First-principles data

According to DFT-HSE06, Hf2ON2 [C2/m] has a net magnetization of 0.0 μ_B/atom.
At the r²SCAN+rVV10 level, Zn3In2N4 [P6_3/mmc] shows a net magnetization of 0.0 μ_B/atom.
According to DFT-r2SCAN, SrNiF6 [P4_2/mcm] has a net magnetization of 0.0 μ_B/atom.
At the DFT-r2SCAN level, Sn3Si [P-3] shows a net magnetization of 0.0 μ_B/atom.
According to DFT-r2SCAN, TiMoPt2 [Cmcm] has a net magnetization of 0.0 μ_B/atom.
According to DFT-r2SCAN, HfZr3C2 [R3m] has a net magnetization of 0.0 μ_B/atom.
At the DFT-r2SCAN level, Ba2La2NbAs5 [C2] shows a net magnetization of 0.0 μ_B/atom.
According to r²SCAN+rVV10, Ge3Sb4 [P-43m] has a net magnetization of 0.0 μ_B/atom.